Computed values

compound	space group	theory	result	experiment
tetragonal TlBiOSe	P4/nmm, #129	r2SCAN+rVV10 shifted to the HSE06 gap	long-wavelength limit of the optical refractive index n∞ 3.46; optical permittivity ε_opt 11.9; n at 589 nm 4.75; long-wavelength Δn 0.302; optical birefringence at 589 nm 1.223; direct absorption edge (α = 1 μm⁻¹) 1.33 eV	-
CsRhF6	R-3	r2SCAN shifted to the HSE06 gap	long-wavelength limit of the optical refractive index n∞ 1.73; optical permittivity ε_opt 3.00; n at 589 nm 2.13; long-wavelength Δn 0.056; optical birefringence at 589 nm 1.049; direct absorption edge (α = 1 μm⁻¹) 2.07 eV	-
orthorhombic LuTiF6	Immm, #71	r2SCAN+U shifted to the HSE06 gap	long-wavelength limit of the optical refractive index n∞ 1.43; optical permittivity ε_opt 2.05; n at 589 nm 1.44; long-wavelength Δn 0.003; optical birefringence at 589 nm 0.002; Vd 59	-
rhombohedral KCa3SbO6	R-3c, #167	r2SCAN shifted to the HSE06 gap	long-wavelength limit of the optical refractive index n∞ 1.83; optical permittivity ε_opt 3.35; n at 589 nm 1.86; long-wavelength Δn 0.022; optical birefringence at 589 nm 0.024; Vd 42	-
triclinic PbAuO2	P-1, #2	r2SCAN shifted to the HSE06 gap	long-wavelength limit of the optical refractive index n∞ 2.59; optical permittivity ε_opt 6.69; n at 589 nm 2.87; long-wavelength Δn 0.337; optical birefringence at 589 nm 0.493; direct absorption edge (α = 1 μm⁻¹) 2.15 eV	-
orthorhombic Ca3CoAl4O10	Pca2_1, #29	r2SCAN+U shifted to the HSE06 gap	long-wavelength limit of the optical refractive index n∞ 1.70; optical permittivity ε_opt 2.89; n at 589 nm 1.72; long-wavelength Δn 0.009; optical birefringence at 589 nm 0.009; Vd 46	-
monoclinic ScGa2MoO6	C2/c, #15	r2SCAN+U shifted to the HSE06 gap	long-wavelength limit of the optical refractive index n∞ 2.02; optical permittivity ε_opt 4.06; n at 589 nm 2.07; long-wavelength Δn 0.080; optical birefringence at 589 nm 0.088; Vd 25	-
monoclinic CuSO4	C2/c, #15	r2SCAN shifted to the HSE06 gap	long-wavelength limit of the optical refractive index n∞ 1.68; optical permittivity ε_opt 2.84; n at 589 nm 1.71; long-wavelength Δn 0.105; optical birefringence at 589 nm 0.115; Vd 31	CuSO4 (hydrocyanite, orthorhombic): refractive index 1.733 (at 589 nm, single value listed)